Computed values

[LDA] SrBaBr2 in R-3m, on the lattice of SrCaBr2: theoretical bandgap energy = 0.0 eV
[r2SCAN] CaMg5P4 in P-3m1, No. 164: atomic volume = 20 A^3/atom
[PET-MAD-S 1.6 (machine-learned potential)] PbZn3Se2STe in Cm, No. 8 (remark: without LO-TO splitting): ω_max(Γ) = 279 1/cm
[r2SCAN] MnCuP4 in P2/m, No. 10: density of states within about 0.2 eV of the Fermi energy = 0.339 states/eV per atom
[r2SCAN+D3(BJ)] ordered Zr0.5Ti1.5N in Imma, No. 74: atomic volume = 13 A^3/atom
[HSE06] magnesium selenide in P4_2/mnm, No. 136, +1.6% biaxial strain parallel to (100): theoretical smallest direct gap = 3.516 eV [experiment: unstrained MgSe (zinc blende, F-43m): band gap = 4.05 eV (300 K)]
[HSE06] ordered In0.25Al0.75As0.5Sb0.5 in R3m, No. 160, +1.5% biaxial strain parallel to (0001): a = 4.330 angstrom, c lattice constant = 41.51 angstrom, mass density = 4.354 g/cm3, ⟨dNN⟩ = 2.591 angstrom, shortest bond length from As to its first coordination sphere = 2.456 angstrom, longest As–X distance (X = first-shell neighbor) = 2.657 angstrom
[HSE06] magnesium acetylide in P4_2/mnm, No. 136: theoretical bandgap energy = 3.8 eV
[PBEsol+DMFT] Ir2Co4AlGa5 in I4/mmm: largest paramagnetic-state d-shell local moment at long times = 0.261 Bohr magnetons, instantaneous d-shell moment (maximum over sites) = 1.363 Bohr magnetons, mass enhancement m*/m = 1.517
[PBEsol] CsRbHgF6 in P3m1, No. 156: atomic volume = 18 A^3/atom
[r2SCAN] AuSbSe2 in R-3m: mass density = 8.553 g/cm3, ⟨dNN⟩ = 2.826 angstrom, a = 4.087 angstrom, c lattice constant = 19.19 angstrom, average Au-site bond length (6 nearest neighbors) = 2.801 angstrom
[PET-OMat-S (machine-learned potential)] HfHgS2 in P3m1, No. 156 (remark: without LO-TO splitting): ω_max(Γ) = 317 1/cm